Computed values

compound  space group  system  theory  cell volume per atom [A^3/atom]
TaVCN  P31m  -0.75% uniaxial strain along [11-20]  GGA-PBEsol  9.8
intermetallic Ir6Pt  R-3m  +1% [0001] uniaxial strain  GFN1-xTB (tight binding)  15.7
Sc2InGaO6 (scandium indium gallium oxide)  Cm  -1.5% [010] uniaxial strain  GGA-PBE  12.2
intermetallic NiCuAl3  P3m1  -  GGA-PBEsol  14.0
Si2GeSn  P3m1  -0.75% [1-100] uniaxial strain  r²SCAN  24.0
Ga4Al2P5As  Pmm2  under 2 GPa  GGA-PBEsol  20.2
BaSrTi2O6 (barium strontium titanium oxide)  Imm2  under biaxial strain of +2.4% in the (010) plane  MACE-MPA-0 (machine-learned potential)  13.3
HfNb2CN2  P3m1  under biaxial strain of +2% in the (11-20) plane  PET-OMat-S (machine-learned potential)  11.7